Simulation summary

gaseous SiCl2(OH) (name: dichloro(hydroxo)silicon) was studied in binary-encounter-Bethe (BEB) theory on G0W0 levels//ωB97X-D3(BJ) (remark: not checked against measurements), where its σ_ion (total, electron impact, 10 eV) equals 0.0801 Å², its σ_ion (total, electron impact, 12 eV) equals 0.272 Å², its σ_ion (total, electron impact, 15 eV) equals 1.47 Å², its σ_ion (total, electron impact, 20 eV) equals 4.14 Å², its σ_ion (total, electron impact, 30 eV) equals 7.84 Å² and its σ_ion (total, electron impact, 50 eV) equals 10.9 Å².
hexagonal 4H-SiC(11-20), initially bare, with F adsorbed at 14.9 per nm² (surface area of 1.07 nm² per cell) was studied in r2SCAN+rVV10 (remark: a rebuilt layer, which a real surface needn't reach; this method missed its lab check on level shifts), where its modification-induced vacuum level shift, measured against the potential deep inside the slab equals 1.98 eV.
Within RPBE ΔSCF on r2SCAN+rVV10 geometries, a surface Ta atom (bonded to 4 N, and to C of the adsorbate; 0.7 Å below the adsorbate-free surface's top heavy atom; one of 2 alike) beside reacted CF2 (split into C (on N and Ta) and 2 × F (on Ta)) on clean (100) facet of the cubic polymorph of TaN (distorted structure) (adsorbed at an areal density of 0.65/nm²) (remark: its lab check passed, but had no case like this; the thin slab distorts; the surface is metastable, as it has a lower form; the slab is probably too thin, so it may be 0.4 eV off; other products may be lower) is found to have a tantalum 4f7/2 core-electron binding energy shift (ΔCEBE) from the same level in the substrate of -0.43 eV.
a bilayer of GaSe-type In2SeTe (Se-In-In-Te from the bottom) on GaSe-type In2SeTe (Te-In-In-Se from the bottom) sliding from AbbA BaaB to AbbA CbbC stacking (sites lettered from the bottom, anions in capitals) was studied in optB86b-vdW (remark: not checked against measurements), where its a (constrained to the monolayer lattice constant aML) equals 4.169 Å.
Within rev-vdW-DF2, the band of the Ir-C stretch of CH2 bonded to C and Ir (2 modes per cell) at the reacting site after the step ZnEt* → Zn* + Et* (earlier: ZnEt2 dissociates at its bond to Et) on clean Ir(111) (in-plane cell area of 1.0 nm²) (remark: the product may have lower forms) is found to have a mean length of the bonds involved in the stretch of 2.139 Å.
Within r2SCAN ΔSCF on r2SCAN+rVV10 geometries, an Al atom (bonded to 2 C and Cl, and to O of the surface) of intact adsorbed AlMe2Cl on hydroxylated anatase TiO2(001) surface (4.7 terminal OH/nm²) (adsorbed at an areal density of 0.78/nm²) (remark: not checked against measurements; the real surface's full reconstruction is left out; at best metastable, as a reacted form is lower) is found to have an Al 2p3/2 photoelectron binding-energy shift ΔEb, taking Al bonded to 2 C and Cl in gaseous AlCl(CH3)2 as zero of -2.12 eV, an initial-state component of the Al 2p3/2 core-level binding energy shift, referenced to Al bonded to 2 C and Cl in isolated gas-phase AlMe2Cl of -0.83 eV and a ΔBE_final(Al 2p3/2) vs. gas-phase AlMe2Cl, Al with 2 C and Cl neighbours of -1.29 eV.
the reaction Al(hfac)Cl* → Al(hfac)* + Cl* on Al/Cu-terminated θ-CuAl2(101) (hfac: hexafluoroacetylacetonate) was studied in rev-vdW-DF2 (remark: this method puts whole depositions too far uphill), where its surface reaction energy ΔE, each adsorbate in its own cell equals 0.38 eV.
Within HSE06 on r2SCAN geometries, Si-doped AlAs (F-43m, 6.25% of Al sites substituted, 1.4×10²¹ cm⁻³) (periodic dopants in charge state q = 0, undoped lattice parameters from r2SCAN, w/o SOC) (remark: this method missed its lab check) is found to have an optical mass for the same number of electrons added to the frozen bands of the undoped host of 0.427 m₀ and an unscreened free-carrier plasma energy from rigid filling of the undoped host's conduction bands to the same electron concentration of 2.10 eV.
The recoil ejection of Si from the surface of bare C54-TiSi2(001) (kick 25° from the outward normal at a random open azimuth to the Si atom, which has 4 Si-Ti and 3 Si-Si bonds to the surface and is outermost, 1.57 nm² cell at 0 K, one trajectory after a recoil of 8.072 eV) was studied in r2SCAN molecular dynamics, where its restoring force on Si at 67.03 fs equals 1.30 eV/Å, its restoring force on Si at 84.95 fs equals 0.92 eV/Å, its restoring force on Si at 104.61 fs equals 0.56 eV/Å and its restoring force on Si at 130.42 fs equals 0.24 eV/Å.
Within rev-vdW-DF2, SiHF2 adsorbed on Rh(100) is found to have a net QTAIM charge on the adsorbate of 0.22 e, a ΔΦ (after minus before adsorption) at one adsorbate per 1.16 nm² of 0.25 eV and a highest harmonic vibrational frequency of the adsorbate of 2128 1/cm.
An O atom (bonded to 1 In and 2 Ga; 3.82 Å from the defect) at an O vacancy holding one H (charge +1; as H on metal; the missing O was bonded to 3 In; nearest metals In at 2.0 Å, In at 2.1 Å, In at 2.4 Å, Ga at 3.1 Å and Zn at 3.3 Å) in amorphous In-Ga-Zn oxide (In:Ga:Zn = 2:3:1) was studied in LAK on r2SCAN geometries (remark: such values missed their lab check; a learned potential made the glass; the sign means little, as η is near 1), where its ¹⁷O quadrupole coupling constant (C_Q) equals -5.18 MHz.
Within DD-r2SCAN, O substituting for N neighboring a missing Ga atom in α-GaN (total spin moment of 1 μB in the +1 charge state and 2 μB in the 0 charge state) (remark: the spin is unsure; may be a broken-symmetry spin state; the carrier changes its orbital on the way; such barriers missed their lab check, and real ones can be far lower) is found to have a classical hole capture barrier at charge 0 from the configuration coordinate diagram of 0.10 eV and a Marcus barrier for hole capture in charge state 0 of 0.13 eV.